DFT results

Formula & Case & Method & Remark & Result \\
\hline
amorphous TiO$_2$ surface bearing 4.1 OH groups per nm² & reaction O-H* + HfCp(OMe)3 → O-Hf(OMe)3* + CpH (HfCp(OMe)3 = (cyclopentadienyl)trimethoxohafnium), 10 Pa gas pressure, 1.46 nm² cell & transition-state theory on r2SCAN+rVV10 & this method missed its lab check on sticking probabilities; a higher saddle may lie on the way; one patch of a glass that a learned potential made; with estimated vibrations & log10 of net reaction events per site per second at 150 °C, disregarding competing reactions 0.9; log10 of net reaction events per site per second at 250 °C, disregarding competing reactions 3.1; log10 of net reaction events per site per second at 350 °C, disregarding competing reactions 3.1; log10 of net reaction events per site per second at 450 °C, disregarding competing reactions 1.7 \\
amorphous HfO2 with 6.7 OH per nm² & reaction [C6H13S]* + Hf(NMe2)4 → NMe2* + [C6H13S]Hf(NMe2)3 (Hf(NMe2)4 = tetrakis(dimethylamido)hafnium) at a full inhibitor layer of hexanethiol (bound by HexSH + OH* → C6H13S* + H2O; 4.2 per nm²), 1.19 nm² cell, gas at 10 Pa & transition-state theory on HSE06-D3(BJ)//r2SCAN+rVV10 & not checked against measurements; from a constrained structure, not a true saddle; in the adsorbed product the ligand only bridges to the surface; one patch of a glass that a learned potential made; the constraint may raise the top; the products lie above the transition state; the separated products may be too high; with estimated vibrations & log10 of net reaction events per site per second at 150 °C, disregarding competing reactions -26.0; log10 of net reaction events per site per second at 250 °C, disregarding competing reactions -22.5; log10 of net reaction events per site per second at 350 °C, disregarding competing reactions -20.2 \\